{"compound": "InGa2P3", "space_group": "Cmc21, no. 36", "system": "(100)-plane biaxial strain: +2.4%, cell clamped out of plane", "method": "GGA-PBEsol", "lowest optical phonon frequency at Γ (imaginary shown as negative) [1/cm]": 54.38}
{"compound": "Al4P3Sb", "space_group": "Pmm2, no. 25", "method": "PET-OMat-S (machine-learned potential)", "E_f [eV atom⁻¹]": -0.5}
{"compound": "strontium hafnium selenide", "space_group": "P-1, no. 2", "method": "HSE", "theoretical Eg (direct) [eV]": 1.161}
{"compound": "MoAl2", "space_group": "P4/mmm", "method": "GGA-PBEsol", "basal-plane ρλ [10⁻¹⁶ Ω m²]": 14.90, "ρλ along the c-axis [10⁻¹⁶ Ω m²]": 16.65}
{"compound": "Ta3In", "space_group": "P4/mmm, no. 123", "method": "rMS-RPBEl", "cell volume per atom [Å3/atom]": 19}
{"compound": "MgCu5", "space_group": "P-62m", "method": "GGA-PBEsol", "E_f [eV atom⁻¹]": 0.0}
{"compound": "Ba4AsSe2Br", "space_group": "P2/m", "method": "PET-MAD-S 1.6+D3(BJ) (machine-learned potential)", "lowest optical phonon frequency at Γ (imaginary shown as negative) [1/cm]": 47.74}
{"compound": "YAl", "space_group": "Pm-3m, no. 221", "method": "r²SCAN", "cell volume per atom [Å3/atom]": 23}
{"compound": "Ti3Sn2S5Se5", "space_group": "P3m1, no. 156", "system": "at 8 GPa", "method": "r2SCAN+D3(BJ)", "cell volume per atom [Å3/atom]": 19}
{"compound": "La2CuAuZn4Ge2", "space_group": "Amm2, no. 38", "method": "GAM", "N(E) within ~0.4 eV of EF [states/eV per atom]": 0.469, "ΔH_mix relative to LaAuZn2Ge (I4mm) and LaCuZn2Ge (I4mm) [meV per atom]": 5.829}
{"compound": "AlPdAu6", "space_group": "I4/mmm, no. 139", "method": "r²SCAN", "E_f [eV atom⁻¹]": -0.2}
{"compound": "1T-tin(IV) selenide", "space_group": "P-3m1, no. 164", "system": "+4.5% [11-20] uniaxial strain, lateral dimensions fixed", "method": "r2SCAN+D3(BJ)", "⟨dNN⟩ [angstrom]": 2.698, "minimum first-shell coordination distance d_min of Sn [angstrom]": 2.698, "longest Sn bond length in the first coordination shell [angstrom]": 2.759}